Computed values

We ran vdW-DF-C09 on HfCoNiSi2 (space group I-4m2) and found that its volume is 13 Å3/atom.
We ran DFT-HSE06 on K2YBiSe3S (space group Pm) and found that its harmonic mean of the directional hole effective masses is 0.980 m0 and its ΔE_mix vs. P2/m K2YBiS4 and P2/m K2YBiSe4 is 1.126 meV/atom.
We ran DFT-PBEsol on ScPt2Ag (space group P4/mmm) (remark: doubtful: the cell is unstable against strain in DFT) and found that its C11 is 172.5 GPa, its C12 is 188.3 GPa, its C13 is 132.4 GPa, its C33 is 268.7 GPa and its C44 is 78.59 GPa.
We ran DFT-PBEsol on TiPdAu (space group I4mm) and found that its C13 is 140.0 GPa, its C33 is 305.9 GPa, its C44 is 79.26 GPa and its Poisson's ratio (Voigt–Reuss–Hill average) is 0.373.
We ran PET-MAD-S 1.6 (machine-learned potential) on CuAuAg4 (space group C2/m) and found that its polycrystalline shear modulus in the Voigt-Reuss-Hill approximation is 31.22 GPa, its VRH Young's modulus is 85.06 GPa, its Poisson's ratio (Voigt–Reuss–Hill average) is 0.362, its longitudinal acoustic velocity (polycrystalline average) is 3.534 km s⁻¹, its S-wave velocity of the polycrystalline material is 1.641 km s⁻¹ and its θD from the mean sound velocity is 216.1 K.
We ran DFT-PBEsol on Ba4Sn2SeS7 (space group P1) (remark: without LO-TO splitting) and found that its top zone-centre optical mode is 360 cm-1.
We ran DFT-PBEsol on Mg2NbPd3 (space group P4/mmm) ((100) plane strained biaxially by +1%) and found that its density of states within about 0.2 eV of the Fermi energy is 0.432 states/eV per atom, its E_strain is 2.463 meV/atom and its direction-averaged in-plane stress σip (positive for tension) is 2.356 GPa.
We ran DFT-HSE06 on ordered Mg0.75Hg0.25S (space group P-43m) ((110) plane strained biaxially by +1%) and found that its calculated band-gap energy is 2.9 eV.
When Al3AsSb2 (space group P3m1) (2 GPa) is calculated with DFT-PBEsol (remark: without LO-TO splitting), the top zone-centre optical mode is 367 cm-1.
We ran DFT-HSE06 on TaPSe (space group Immm) and found that its density of states within about 0.2 eV of the Fermi energy is 0.231 states/eV per atom.
When Mg4AsPN6 (space group Cm) is calculated with DFT-PBEsol, the one-third of the trace of the high-frequency dielectric tensor is 4.544 and the n_avg (long-wavelength limit, mean over directions) is 2.132.
We ran DFT-PBEsol on Ba2Sr4Se3Te3 (space group C2/m) and found that its volume is 35 Å3/atom.